Computed values

r2SCAN meta-GGA gives C$_{4}$Si$_{2}$TaW (space group P3m1, trigonal) a volume of 12 A^3/atom.